First-principles data

Formula & Symmetry & Case & Theory & Result \\
\hline
K3H2F & Immm & at 1.5 GPa & r2SCAN+D3(BJ) & V/N 19.2 Å³ per atom \\
yttrium indate & No. 62 & shear strain of +1.5% between the [001] and [010] directions & DFT-PBEsol & strain-induced change in total energy 0.403 meV/atom; shear stress component 0.677 GPa \\
KGaSiS4 & I-4 & - & DFT-PBEsol & E_f -0.89 eV atom⁻¹ \\
SnFeAg2S4 & No. 42 & - & HISS & largest on-site spin moment 3.607 μ_B \\